First-principles data

Within LDA on r2SCAN+rVV10 geometries, a free-standing (010) film of 6 cation layers cut from polar orthorhombic (Pca21) HfO2 (polar axis c, 2×1 cell, bare, doped with 2 N for O and 1 O vacancy per 53 Å² cell, dopants in the outermost cation layer at the face with the higher vacuum level before doping) (remark: the same calculation in r2SCAN+rVV10 missed its lab check; the doped film is only metastable with the dopants in the middle; includes a rearrangement of a face with the dopants in the middle) is found to have a segregation energy E_seg relative to the slab center (negative = favorable) of -0.128 eV per N. a free-standing (111) film of 6 cation layers cut from polar orthorhombic (Pca21) Hf0.5Zr0.5O2 (polar axis c, Hf and Zr in alternate planes, with 1 × (OH⁻ added on the positive face and H⁺ added on the negative face), doped with 2 N for O and 1 O vacancy per 45 Å² cell, dopants in the outermost cation layer at the polarization's positive face) was studied in LDA on r2SCAN+rVV10 geometries (remark: the same calculation in r2SCAN+rVV10 missed its lab check; includes a lasting rearrangement of the host), where its segregation energy E_seg relative to the slab center (negative = favorable) equals -0.890 eV per N.